Simulation summary

compound	symmetry	system	theory	remark	result
InP	-	-	hybrid DFT (HSE06)	-	on-site IFC of In (isotropic) 9.4 eV/Å²
beta-Si₃N₄	P6₃/m, #176	indium substitutional on silicon, q = -3, In displaced from the lattice site on relaxation, similar to a vacancy–interstitial complex	DFT-PBEsol	its small supercell probably lowers the symmetry	on-site IFC of In (softest axis) 6.4 eV/Å²; on-site force constant of In along the intermediate principal axis 8.2 eV/Å²; largest eigenvalue of the on-site force-constant matrix of In 17.1 eV/Å²